First-principles data

tetragonal WSi2 (I4/mmm), -0.8% biaxial strain in the (001) plane by MACE-MPA-0 (machine-learned potential) -> energy relative to the unstrained cell 3.674 meV/atom, mean in-plane stress, positive in tension -5.529 GPa
MgZn2O3 (Imm2), +2% biaxial strain in the (001) plane by rigid-ion Morse (force field) -> energy relative to the unstrained cell 1.866 meV/atom, mean in-plane stress, positive in tension 1.175 GPa
Al5P2As3 (I-4m2), +1% uniaxial strain along [100] by MACE-MPA-0 (machine-learned potential) -> energy relative to the unstrained cell 0.733 meV/atom, uniaxial stress, positive in tension 1.054 GPa
Mg6CdZnO8 (P2/m), +1.5% biaxial strain in the (010) plane, other dimensions held by vdW-DF-C09 -> energy relative to the unstrained cell 5.184 meV/atom, mean in-plane stress, positive in tension 5.330 GPa
Cu2InGaO4 (P-3m1), +2.4% biaxial strain in the (10-10) plane, other dimensions held by DFT-PBEsol (remark: doubtful: it includes the strain energy of another functional's geometry) -> energy relative to the unstrained cell 32.96 meV/atom
SnPtSe4, sheet, +1.2% uniaxial strain in its plane, at right angles to a shortest lattice vector by DFT (LDA) -> energy relative to the unstrained cell 1.075 meV/atom, uniaxial stress, positive in tension 0.819 N/m
rhombohedral double perovskite Ba2BiTaO6, +0.8% biaxial strain in the (0001) plane by DFT-PBEsol -> energy relative to the unstrained cell 1.462 meV/atom, mean in-plane stress, positive in tension 1.850 GPa
RhPtO4 (Pmmm), -2.4% biaxial strain in the (001) plane by SevenNet-0 (machine-learned potential) -> energy relative to the unstrained cell 22.53 meV/atom, mean in-plane stress, positive in tension -13.90 GPa
Pb2SiSe4 (P21/c), +1.5% biaxial strain in the (001) plane by DFT-PBEsol -> energy relative to the unstrained cell 0.772 meV/atom, mean in-plane stress, positive in tension 0.329 GPa, hole mass (harmonic mean over directions) 0.639 m_e
In5Ga3Te8 (C2), +1.5% shear strain between [100] and [010] by PET-OMAD-S (machine-learned potential) -> energy relative to the unstrained cell 0.343 meV/atom, shear stress 0.251 GPa
AuCuSn8 (C222), +1% biaxial strain in the (001) plane, other dimensions held by SevenNet-l3i5 (machine-learned potential) -> energy relative to the unstrained cell 1.639 meV/atom, mean in-plane stress, positive in tension 1.004 GPa
HfO2 (Pca2_1), +1.5% biaxial strain in the (001) plane by DFT (LDA) -> energy relative to the unstrained cell 7.426 meV/atom, mean in-plane stress, positive in tension 7.239 GPa
ZrSnS2Se2, sheet, +1% biaxial strain in its plane by DFT-PBEsol -> energy relative to the unstrained cell 1.622 meV/atom, mean in-plane stress, positive in tension 0.687 N/m
HgZnSSe (P3m1), +1.6% biaxial strain in the (0001) plane by PET-MAD-S 1.6 (machine-learned potential) -> energy relative to the unstrained cell 3.582 meV/atom, mean in-plane stress, positive in tension 1.455 GPa
ilmenite (TiFeO3), +2.4% biaxial strain in the (0001) plane, other dimensions held by MACE-MPA-0 (machine-learned potential) -> energy relative to the unstrained cell 16.37 meV/atom, mean in-plane stress, positive in tension 9.558 GPa
SmSI-type HfNCl, +0.8% biaxial strain in the (0001) plane by PET-OMAD-S+D3(BJ) (machine-learned potential) -> energy relative to the unstrained cell 1.810 meV/atom, mean in-plane stress, positive in tension 2.213 GPa
MgZnCl4 (C2/m), +1.6% biaxial strain in the (100) plane by PBEsol+D3 -> energy relative to the unstrained cell 3.138 meV/atom, mean in-plane stress, positive in tension 1.466 GPa
thortveitite-type Y2Si2O7, +0.8% biaxial strain in the (100) plane by MACE-MPA-0+D3(BJ) (machine-learned potential) -> energy relative to the unstrained cell 0.937 meV/atom, mean in-plane stress, positive in tension 1.416 GPa
LaYSc2O6 (P-3m1), -0.5% biaxial strain in the (0001) plane by DFT-PBE -> energy relative to the unstrained cell 0.602 meV/atom, mean in-plane stress, positive in tension -1.191 GPa
α-TiNBr (Pmmn), -3% uniaxial strain along [001] by MACE-MPA-0+D3(BJ) (machine-learned potential) -> energy relative to the unstrained cell 2.366 meV/atom, uniaxial stress, positive in tension -1.472 GPa
rhombohedral BiFeO3, +1.5% biaxial strain in the (0001) plane, other dimensions held by SevenNet-0 (machine-learned potential) -> energy relative to the unstrained cell 4.225 meV/atom, mean in-plane stress, positive in tension 3.435 GPa
Pd6GeSi2 (P-62m), +2% biaxial strain in the (0001) plane by DFT-PBEsol (remark: doubtful) -> energy relative to the unstrained cell 3.684 meV/atom
Sr2HfTiO6 (P4/mmm), +4.5% biaxial strain in the (110) plane by PET-OMAD-S (machine-learned potential) -> energy relative to the unstrained cell 53.26 meV/atom, mean in-plane stress, positive in tension 13.53 GPa
Ge3Si3N8 (Imm2), -2.25% biaxial strain in the (001) plane, other dimensions held by DFT-PBEsol (remark: doubtful) -> energy relative to the unstrained cell 21.02 meV/atom